Simulation summary

r²SCAN shifted to the HSE06 gap gives Ru₃Ti₂As₂ (R3m) an ordinary refractive index at 589 nm of 6.70 and a refractive index at 589 nm for light polarized along c of 6.26.